When NbLi₂O₃ (010) (space group No. 12) (d_slab = 4.4 Å) is calculated with HSE06, the calculated direct band gap is 3.791 eV.
We ran r2SCAN on Au₃Mn (100) (space group No. 139) (d_slab = 4.0 Å) and found that its magnetization M is 1.16 Bohr magnetons per atom.
When a (111) film of Pt (about 9 Å thick, with Pd for the outermost Pt) is calculated with HSE06, the WF is 5.31 eV.
We ran PBEsol on hydrogen substituting for oxygen in pyrite-type IrO₂ (1 of 16 replaced) and found that its electronic density of states near the Fermi level (within about 0.4 eV) is 0.585 states/eV per atom.
When the (010) surface of BeZnTe2 (space group Pmc21) (14.3 Å film) is calculated with r2SCAN+rVV10, the E_vac − E_CBM is 3.16 eV.
We ran r2SCAN on ordered CdGeP₀.₅As₁.₅ (space group No. 5) and found that its reciprocal of the direction-averaged inverse hole effective mass is 0.069 m_e, its modulus of rigidity (Hill average) is 32.90 GPa, its modulus of elasticity (Hill average) is 84.40 GPa, its isotropic Poisson ratio (VRH) is 0.283, its aggregate compressional wave velocity V_P is 4.530 km s⁻¹ and its polycrystalline transverse sound velocity is 2.494 km s⁻¹.
When CuPd₃Pt₂ (110) (space group No. 123) (d_slab = 7.8 Å) is calculated with HSEsol, the calculated energy gap is 0.00 eV.
We ran rMS-RPBEl on AuPd₂Y₂ (100) (space group No. 127) (d_slab = 11.1 Å) (remark: doubtful: it includes the strain energy of another functional's geometry) and found that its E_surf is 1.18 J/m^2.